Calculated properties

At the r²SCAN + spin-orbit coupling level, NaBiP4O12 (space group P21/c) shows a magnitude of the valence-band spin splitting of 0.00 meV, a linear-in-k valence-band spin-splitting parameter of 0.00 eV Å, a conduction band spin-splitting energy of 0.00 meV and a k-linear conduction-band spin-splitting coefficient of 0.00 eV Å.
According to r²SCAN + spin-orbit coupling, PdSe (palladium(II) selenide) (space group P42/mbc, tetragonal) has a magnitude of the valence-band spin splitting of 0.00 meV, a linear-in-k valence-band spin-splitting parameter of 0.00 eV Å, a conduction band spin-splitting energy of 0.00 meV and a k-linear conduction-band spin-splitting coefficient of 0.00 eV Å.
At the r²SCAN + spin-orbit coupling level, PdCsPS4 (space group I4/mcm, tetragonal) shows a magnitude of the valence-band spin splitting of 0.00 meV, a linear-in-k valence-band spin-splitting parameter of 0.00 eV Å, a conduction band spin-splitting energy of 0.00 meV and a k-linear conduction-band spin-splitting coefficient of 0.00 eV Å.
At the r²SCAN + spin-orbit coupling level, SnBi2Tl2O6 (space group P-3, trigonal) shows a magnitude of the valence-band spin splitting of 0.00 meV, a linear-in-k valence-band spin-splitting parameter of 0.00 eV Å, a conduction band spin-splitting energy of 0.00 meV and a k-linear conduction-band spin-splitting coefficient of 0.00 eV Å.
According to r²SCAN + spin-orbit coupling, ThTl2I2Br4 (space group C2/m, monoclinic) has a magnitude of the valence-band spin splitting of 0.00 meV, a linear-in-k valence-band spin-splitting parameter of 0.00 eV Å, a conduction band spin-splitting energy of 0.00 meV and a k-linear conduction-band spin-splitting coefficient of 0.00 eV Å.
According to r²SCAN + spin-orbit coupling, Al4PbO7 (space group Pmn21, orthorhombic) has a magnitude of the valence-band spin splitting of 0.00 meV, a conduction band spin-splitting energy of 25 meV and a k-linear conduction-band spin-splitting coefficient of 0.30 eV Å.
According to r²SCAN + spin-orbit coupling, SrO2 (space group P42/mnm) has a magnitude of the valence-band spin splitting of 0.00 meV, a linear-in-k valence-band spin-splitting parameter of 0.00 eV Å, a conduction band spin-splitting energy of 0.00 meV and a k-linear conduction-band spin-splitting coefficient of 0.00 eV Å.
According to r²SCAN + spin-orbit coupling, YTaO4 (yttrium tantalate) (space group P21/c, monoclinic) has a magnitude of the valence-band spin splitting of 0.00 meV, a linear-in-k valence-band spin-splitting parameter of 0.00 eV Å, a conduction band spin-splitting energy of 0.00 meV and a k-linear conduction-band spin-splitting coefficient of 0.00 eV Å.